Simulation summary

According to RPBE on rescaled r2SCAN geometries, the bound I–vacancy pair, with the vacancy on the Ni site, in Ni1 Si1 (#62) (I coordination: 5 Ni + 4 Si, one Si atom shifted from Si site to Ni site) (remark: not checked against measurements; the lowest interstitial has a host atom off its site, which may take a high barrier to reach; the small cell strains the interstitial, raising its energy) has a binding energy of interstitial I to the vacancy (positive if they attract, without zero-point energy) of 2.05 eV and a binding energy of interstitial I to the vacancy (positive if they attract, with zero-point energy from r2SCAN) of 2.05 eV.

According to PBEsol on rescaled r2SCAN geometries, the bound I–vacancy pair, with the vacancy on the Ir site, in Ir1 O2 (#136) (I adjacent to 6 O) (remark: not checked against measurements; the small cell strains the interstitial, raising its energy) has a binding energy of interstitial I to the vacancy (positive if they attract, without zero-point energy) of 8.05 eV and a binding energy of interstitial I to the vacancy (positive if they attract, with zero-point energy from r2SCAN) of 8.06 eV.

At the PBEsol on rescaled r2SCAN geometries level, vacancy-trapped iodine in W (#223) (lowest-energy W site, I coordinated by 14 W) (remark: not checked against measurements; the small cell strains the interstitial, raising its energy) shows a binding energy of interstitial I to the vacancy (positive if they attract, without zero-point energy) of 10.69 eV and a binding energy of interstitial I to the vacancy (positive if they attract, with zero-point energy from r2SCAN) of 10.70 eV.